Simulation summary

1. PbBaSe3 in No. 140: PET-MAD-S 1.6 (machine-learned potential) ΔEf -1.12 eV/atom
2. PtZnLu2O6 in No. 12: HSE06 ΔEf -2.25 eV/atom
3. Ti2HfS2Se4 in No. 156: rev-vdW-DF2 C33 41.19 GPa, C44 13.90 GPa, VRH Poisson's ratio 0.213
4. AlCo5IrMo in No. 38: r2SCAN density of states within about 0.2 eV of the Fermi energy 1.094 states/eV per atom
5. NbIr2 in P6/mmm: MACE-MPA-0 (machine-learned potential) softest optical mode frequency at q = 0 (negative if unstable) 99.19 cm⁻¹
6. SnCaC2O6 in No. 148, -1.5% (0001) biaxial strain: QSGW calculated band gap 6.49 eV
7. AuC2N3 in No. 63: PET-MAD-S 1.6+D3(BJ) (machine-learned potential) ΔEf 0.37 eV/atom
8. C28H24N2O4S4 in P-1, at 3 GPa: LDA calculated band gap 0.73 eV
9. Nb2PdSe6 in No. 12, -1.5% (100) biaxial strain: LDA density of states within about 0.2 eV of the Fermi energy 0.216 states/eV per atom
10. Ni2Se in No. 63: r²SCAN+rVV10 density of states within about 0.2 eV of the Fermi energy 1.044 states/eV per atom
11. Fe3YBa2O8 in No. 123: r2SCAN ΔEf -2.50 eV/atom
12. LaHI2 in No. 194: PET-OMat-S+D3(BJ) (machine-learned potential) incompressibility 26 GPa